NaLiCa2Br6 (space group R3); HSE06; average volume per atom: 30.0 Å³ per atom